Calculated properties

Compound & Case & Theory & Remark & Equilibrium charge state for EF = E_VBM of a-InGaZnO4 [e] & Most stable charge state when EF lies at the CBM of a-InGaZnO4 [e] \\
\hline
O vacancy with 2 neighboring O replaced by 2 N, near the a-Al2O3/a-InGaZnO4 interface & 6.4 Å into the a-InGaZnO4 from interface 1 & TASK & one site in one model; shallow levels aren't counted; includes a wider rearrangement of the stack & 4 & 0.00 \\
O vacancy with 2 H added, near the interface between amorphous SiO2 and the amorphous InGaZnO4 beneath it (model 2) & 0.5 Å into the a-InGaZnO4 from interface 2 & HSE06 & one site in one model; shallow levels aren't counted; the passivant doesn't stay bonded at the defect; a nearby site is lower; a lower state of another sort isn't counted; includes a wider rearrangement of the stack & 4 & 2 \\